Task: estimate the HSE06 result for tin lead oxide (Sn3Pb3O8) (#6).
Answer: median energy of the optical transitions 5.768 eV

Task: estimate the PBEsol result for the (100) surface of LaFe2PN (Cmcm) (7.5 Å film).
Answer: surface energy 1.95 J/m²

Task: estimate the HSE06 result for the (001) facet of Pt-Pd-Cu compound PtPd4Cu4 (#139) (d_slab = 5.6 Å).
Answer: density of states within about 0.2 eV of the Fermi level 0.285 states/eV per atom

Q: What does LDA give for neutral antisite Zr on the Sn sublattice (Zr(Sn)) in hafnium zirconium tin selenide (Hf2ZrSn2Se10) (#164) (45-atom supercell, elemental reference states) (remark: doubtful: it includes the strain energy of another functional's geometry)?
A: The defect formation energy is -2.42 eV.